According to r2SCAN+rVV10, Ti2YLaO6 (space group P4/mmm, #123) has a density of states within about 0.2 eV of the Fermi level of 0.418 states/eV per atom.